{"compound": "Sr2AgAuNi2Si4", "space_group": "#21", "method": "GGA-PBEsol", "Debye temperature ΘD from the average sound velocity [K]": 351.8}
{"compound": "In2HgTe2", "space_group": "#11", "method": "r²SCAN", "Debye temperature ΘD from the average sound velocity [K]": 100.6}
{"compound": "GaAl2BAs4", "space_group": "Pmm2", "method": "GFN1-xTB (tight binding)", "Debye temperature ΘD from the average sound velocity [K]": 346.7}
{"compound": "MgCdZn2Te4", "space_group": "#160", "method": "GGA-PBEsol", "Debye temperature ΘD from the average sound velocity [K]": 191.4}
{"compound": "Hf2RuPd", "space_group": "#225", "method": "GGA-PBEsol", "Debye temperature ΘD from the average sound velocity [K]": 221.4}
{"compound": "Cd6S5Te", "space_group": "#8", "method": "GGA-PBEsol", "Debye temperature ΘD from the average sound velocity [K]": 204.6}
{"compound": "MgPb2SnSe2S2", "space_group": "P2/m", "method": "GGA-PBEsol", "Debye temperature ΘD from the average sound velocity [K]": 244.2}
{"compound": "LuSb2O4Cl", "space_group": "#123", "method": "GGA-PBEsol", "Debye temperature ΘD from the average sound velocity [K]": 350.4}
{"compound": "Ta2Ni2Sn", "space_group": "Cmmm", "method": "GGA-PBEsol", "Debye temperature ΘD from the average sound velocity [K]": 324.3}
{"compound": "ilmenite-type CaPbO3", "space_group": "R-3", "method": "HSE", "Debye temperature ΘD from the average sound velocity [K]": 372.3}
{"compound": "CuCoS2", "space_group": "#11", "method": "PET-OMat-S (machine-learned potential)", "Debye temperature ΘD from the average sound velocity [K]": 361.8}
{"compound": "Au5In", "space_group": "#12", "method": "r²SCAN", "Debye temperature ΘD from the average sound velocity [K]": 117.0}
{"compound": "Sr2ZrSnO6", "space_group": "#12", "method": "GGA-PBEsol", "Debye temperature ΘD from the average sound velocity [K]": 507.6}
{"compound": "BaMgB2O5", "space_group": "#5", "method": "HSE12s", "Debye temperature ΘD from the average sound velocity [K]": 390.3}
{"compound": "Cs4SSe", "space_group": "#166", "method": "GGA-PBEsol", "Debye temperature ΘD from the average sound velocity [K]": 113.3}
{"compound": "YZr2Au", "space_group": "#99", "method": "GGA-PBEsol", "Debye temperature ΘD from the average sound velocity [K]": 245.5}
{"compound": "Ti3WAu2", "space_group": "#123", "method": "GGA-PBEsol", "Debye temperature ΘD from the average sound velocity [K]": 267.3}
{"compound": "Zn5S2Se2Te", "space_group": "#44", "method": "GGA-PBEsol", "Debye temperature ΘD from the average sound velocity [K]": 285.0}
{"compound": "Al2SiTe", "space_group": "#122", "method": "GGA-PBEsol", "Debye temperature ΘD from the average sound velocity [K]": 330.5}
{"compound": "MgSnZn2Te4", "space_group": "C2/m", "method": "HSE", "Debye temperature ΘD from the average sound velocity [K]": 221.2}
{"compound": "PbB2SnO6", "space_group": "#148", "method": "GGA-PBEsol", "Debye temperature ΘD from the average sound velocity [K]": 407.2}
{"compound": "Ga3B4As7", "space_group": "#160", "method": "GGA-PBEsol", "Debye temperature ΘD from the average sound velocity [K]": 450.4}
{"compound": "RuCoGaGe", "space_group": "#216", "method": "GGA-PBEsol", "Debye temperature ΘD from the average sound velocity [K]": 337.2}
{"compound": "Hf2PtSi2", "space_group": "Immm", "method": "GGA-PBEsol", "Debye temperature ΘD from the average sound velocity [K]": 377.7}
{"compound": "Sr2Sb2O5", "space_group": "#12", "method": "GGA-PBEsol", "Debye temperature ΘD from the average sound velocity [K]": 244.5}
{"compound": "CsKNa2Se2", "space_group": "P4mm", "method": "GGA-PBEsol", "Debye temperature ΘD from the average sound velocity [K]": 179.0}
{"compound": "CsMg4PAs2", "space_group": "#123", "method": "GGA-PBEsol", "Debye temperature ΘD from the average sound velocity [K]": 278.8}
{"compound": "AlScZr2", "space_group": "#99", "method": "GGA-PBEsol", "Debye temperature ΘD from the average sound velocity [K]": 325.4}
{"compound": "W2CoRu5", "space_group": "#139", "method": "GGA-PBEsol", "Debye temperature ΘD from the average sound velocity [K]": 479.4}
{"compound": "ZnBiS2Cl", "space_group": "#12", "method": "GGA-PBEsol", "Debye temperature ΘD from the average sound velocity [K]": 257.4}
{"compound": "CoAuIn", "space_group": "#74", "method": "HSE", "Debye temperature ΘD from the average sound velocity [K]": 281.5}
{"compound": "RbCs2TeF", "space_group": "#123", "method": "GGA-PBEsol", "Debye temperature ΘD from the average sound velocity [K]": 154.6}